Calculated properties

[r2SCAN with half a core hole] amorphous In-Ga-O with In:Ga = 2:1, O atom (neighbours In at 2.05 Å (which has 6 O), In at 2.08 Å (6 O), In at 2.15 Å (6 O)), quenched sample no. 6, free of defects, convolved with a 1 eV broadening function, energies calibrated on the observed peak of ZnO (remark: not checked against measurements; a learned potential made the glass): σ_peak (O K-edge absorption, 1st of 3 peaks) = 1.04 Mb, absolute height of the 2nd of 3 peaks in the oxygen K-edge absorption spectrum = 0.78 Mb, peak absorption cross section σ_peak at the oxygen K edge (3rd peak out of 3) = 0.95 Mb
[r2SCAN with a full core hole] amorphous 1:3:6 indium-gallium-zinc oxide, O atom (neighbours Ga at 1.88 Å (which has 4 O), Zn at 2.00 Å (4 O), Zn at 2.04 Å (4 O), Zn at 2.10 Å (4 O)), quenched sample no. 7, free of defects, convolved with a 1 eV broadening function, energies calibrated on the observed peak of ZnO (remark: not checked against measurements; a learned potential made the glass): σ_peak (O K-edge absorption, 1st of 2 peaks) = 1.12 Mb, absolute height of the 2nd of 2 peaks in the oxygen K-edge absorption spectrum = 1.23 Mb
[LAK with a full core hole on r2SCAN geometries] amorphous Ga-Zn oxide (Ga:Zn = 2:1), O atom (neighbours Ga at 1.84 Å (which has 4 O), Ga at 1.87 Å (5 O), Zn at 2.08 Å (4 O), Zn at 2.17 Å (5 O); 2.47 Å from the defect) at an O vacancy (charge +2; the missing O was bonded to 3 Ga; nearest metals Ga at 2.4 Å, Ga at 2.5 Å, Ga at 2.6 Å, Ga at 2.8 Å and Zn at 3.0 Å), 1 eV broadening, energy scale calibrated to ZnO's measured peak (remark: not checked against measurements; a learned potential made the glass; includes a lasting rearrangement of the glass): σ_peak (O K-edge absorption, 1st of 2 peaks) = 1.21 Mb, absolute height of the 2nd of 2 peaks in the oxygen K-edge absorption spectrum = 0.92 Mb
[r2SCAN with half a core hole] amorphous In-Ga-Zn oxide (In:Ga:Zn = 1:4:1), mean spectrum of 64 random O atoms, defect-free, 1 eV broadening, energy scale calibrated to ZnO's measured peak (remark: not checked against measurements; a learned potential made the glass): σ_peak (O K-edge absorption, 1st of 2 peaks) = 1.02 Mb, absolute height of the 2nd of 2 peaks in the oxygen K-edge absorption spectrum = 0.96 Mb
[r2SCAN with a full core hole] amorphous In-Zn-O with In:Zn = 2:1, O atom (neighbours In at 2.13 Å (which has 6 O), In at 2.13 Å (4 O), In at 2.17 Å (5 O), In at 2.39 Å (6 O); 2.36 Å from the defect) at an O vacancy (charge 0; the missing O was bonded to 3 In; nearest metals In at 1.6 Å, In at 2.0 Å, In at 2.1 Å, Zn at 3.6 Å and Zn at 3.6 Å), 1 eV broadening, energies calibrated against the measured ZnO peak (remark: not checked against measurements; a learned potential made the glass): σ_peak (O K-edge absorption, 1st of 2 peaks) = 0.83 Mb, absolute height of the 2nd of 2 peaks in the oxygen K-edge absorption spectrum = 0.79 Mb
[LAK with a full core hole on r2SCAN geometries] amorphous 4:1:1 indium-gallium-zinc oxide, O atom (neighbours Zn at 1.95 Å (which has 4 O), Zn at 1.99 Å (4 O), In at 2.07 Å (5 O), In at 2.20 Å (6 O)), quenched sample no. 6, free of defects, convolved with a 1 eV broadening function, energies calibrated on the observed peak of ZnO (remark: not checked against measurements; a learned potential made the glass): σ_peak (O K-edge absorption, 1st of 2 peaks) = 1.26 Mb, absolute height of the 2nd of 2 peaks in the oxygen K-edge absorption spectrum = 0.68 Mb
[r2SCAN with half a core hole] amorphous Ga-Zn oxide (Ga:Zn = 5:1), O atom (neighbours Ga at 1.85 Å (which has 4 O), Ga at 1.88 Å (4 O), Ga at 1.93 Å (4 O); 2.43 Å from the defect) at an O vacancy (charge +2; the missing O was bonded to 3 Ga; nearest metals Ga at 2.0 Å, Ga at 2.1 Å, Ga at 2.7 Å, Ga at 2.7 Å and Zn at 3.2 Å), 1 eV broadening, energy scale calibrated to ZnO's measured peak (remark: not checked against measurements; a learned potential made the glass): σ_peak (O K-edge absorption, 1st of 2 peaks) = 1.09 Mb, absolute height of the 2nd of 2 peaks in the oxygen K-edge absorption spectrum = 1.17 Mb
[r2SCAN with a full core hole] amorphous 5:1:3 indium-gallium-zinc oxide, O atom (of a hydroxyl; neighbours In at 2.21 Å (which has 6 O), In at 2.24 Å (5 O), In at 2.37 Å (6 O); H at 0.992 Å; 0.99 Å from the defect) at interstitial H (charge +1; as a hydroxyl; nearest metals Ga at 2.5 Å, In at 2.6 Å, In at 2.6 Å, In at 2.9 Å and In at 3.1 Å), 1 eV broadening, energies calibrated against the measured ZnO peak (remark: not checked against measurements; a learned potential made the glass): σ_peak (O K-edge absorption, 1st of 4 peaks) = 0.94 Mb, absolute height of the 2nd of 4 peaks in the oxygen K-edge absorption spectrum = 1.08 Mb, peak absorption cross section σ_peak at the oxygen K edge (3rd peak out of 4) = 0.94 Mb, O K-edge absorption cross section at the 4th of 4 peaks = 0.41 Mb
[LAK with a full core hole on r2SCAN geometries] amorphous In-Ga-O with In:Ga = 1:5, O atom (of a hydroxyl; neighbours Ga at 1.87 Å (which has 5 O), In at 2.19 Å (6 O); H at 1.040 Å; 1.04 Å from the defect) at interstitial H (charge +1; as a hydroxyl; nearest metals Ga at 2.3 Å, Ga at 2.5 Å, In at 2.5 Å, Ga at 2.6 Å and Ga at 3.0 Å), 1 eV broadening, energies calibrated against the measured ZnO peak (remark: not checked against measurements; a learned potential made the glass): σ_peak (O K-edge absorption, 1st of 4 peaks) = 0.95 Mb, absolute height of the 2nd of 4 peaks in the oxygen K-edge absorption spectrum = 1.05 Mb, peak absorption cross section σ_peak at the oxygen K edge (3rd peak out of 4) = 1.23 Mb, O K-edge absorption cross section at the 4th of 4 peaks = 0.51 Mb
[LAK with a full core hole on r2SCAN geometries] amorphous Ga-Zn oxide (Ga:Zn = 1:5), O atom (neighbours Zn at 1.89 Å (which has 4 O), Zn at 1.97 Å (4 O), Zn at 2.01 Å (4 O), Zn at 2.06 Å (5 O)), defect-free, quenched sample 1, 1 eV broadening, energy scale calibrated to ZnO's measured peak (remark: not checked against measurements; a learned potential made the glass): σ_peak (O K-edge absorption, 1st of 3 peaks) = 0.94 Mb, absolute height of the 2nd of 3 peaks in the oxygen K-edge absorption spectrum = 1.03 Mb, peak absorption cross section σ_peak at the oxygen K edge (3rd peak out of 3) = 0.42 Mb
[r2SCAN with half a core hole] amorphous In-Zn-O with In:Zn = 1:1, O atom (neighbours Zn at 1.95 Å (which has 4 O), In at 2.07 Å (5 O), In at 2.14 Å (6 O), In at 2.25 Å (5 O); 2.55 Å from the defect) at an O vacancy (charge 0; the missing O was bonded to 3 In and 1 Zn; nearest metals Zn at 1.6 Å, In at 2.0 Å, In at 2.0 Å, In at 2.9 Å and In at 3.1 Å), 1 eV broadening, energies calibrated against the measured ZnO peak (remark: not checked against measurements; a learned potential made the glass): σ_peak (O K-edge absorption, 1st of 4 peaks) = 0.87 Mb, absolute height of the 2nd of 4 peaks in the oxygen K-edge absorption spectrum = 1.24 Mb, peak absorption cross section σ_peak at the oxygen K edge (3rd peak out of 4) = 0.65 Mb, O K-edge absorption cross section at the 4th of 4 peaks = 0.47 Mb
[LAK with a full core hole on r2SCAN geometries] low-density non-crystalline InGaZnO₄ (mass density 4.75 g/cm³), O atom (neighbours Ga at 1.83 Å (which has 3 O), In at 2.03 Å (5 O), Zn at 2.10 Å (4 O); 3.14 Å from the defect) at an O vacancy (charge 0; the missing O was bonded to 1 In, 1 Ga and 1 Zn; nearest metals In at 1.6 Å, Ga at 1.7 Å, Zn at 1.8 Å, In at 3.7 Å and Zn at 4.0 Å), 1 eV broadening, energies calibrated against the measured ZnO peak (remark: not checked against measurements; a learned potential made the glass): σ_peak (O K-edge absorption, 1st of 3 peaks) = 0.47 Mb, absolute height of the 2nd of 3 peaks in the oxygen K-edge absorption spectrum = 0.99 Mb, peak absorption cross section σ_peak at the oxygen K edge (3rd peak out of 3) = 0.62 Mb